First-principles data

LaAg<sub>2</sub>Al<sub>2</sub> in I4/mmm by PET-OMat-S (machine-learned potential) → formation enthalpy -0.37 eV per atom
Mn<sub>2</sub>Al<sub>4</sub>GaGe in P-6m2, 1 + 1 superlattice by PET-OMat-S (machine-learned potential) → formation enthalpy -0.14 eV per atom
KRbEu2O4 in P2/m, 1 + 1 superlattice by MACE-MPA-0 (machine-learned potential) → formation enthalpy -2.36 eV per atom
LaCuHg<sub>2</sub> in Cmcm by PBEsol → formation enthalpy -0.32 eV per atom
delafossite AgAlO2 in R-3m by LDA (remark: doubtful: it includes the strain energy of another functional's geometry) → formation enthalpy -2.38 eV per atom
CaMgSbH in P-6m2 by r²SCAN → formation enthalpy -0.67 eV per atom
Nb<sub>3</sub>Ta<sub>2</sub>Mo<sub>2</sub> in R-3m by HSE06 → formation enthalpy -0.12 eV per atom
RbCsKCu3P2 in R3m, superlattice period 1 + 1 by PBEsol → formation enthalpy -0.28 eV per atom
dirubidium manganese tetrachloride in I4/mmm by PET-OMat-S (machine-learned potential) (remark: not the ground state) → formation enthalpy -1.78 eV per atom
SrSe<sub>2</sub>Te in P-42<sub>1</sub>m by WC (remark: doubtful: it includes the strain energy of another functional's geometry) → formation enthalpy -1.00 eV per atom
AgCu in Cmmm by PBEsol → formation enthalpy 0.07 eV per atom
CrIr in Pmma by TM (remark: doubtful: it includes the strain energy of another functional's geometry) → formation enthalpy -0.18 eV per atom
SrYLuH<sub>8</sub> in Pmmm, 1 + 1 superlattice by r²SCAN → formation enthalpy -0.49 eV per atom
LaFeAl<sub>3</sub> in Pm-3m by r²SCAN → formation enthalpy -0.33 eV per atom
Ti<sub>2</sub>I<sub>5</sub>Br in Amm2 by TM (remark: doubtful: it includes the strain energy of another functional's geometry) → formation enthalpy -1.15 eV per atom
inverse Heusler Fe<sub>2</sub>CoGe by r²SCAN → formation enthalpy -0.12 eV per atom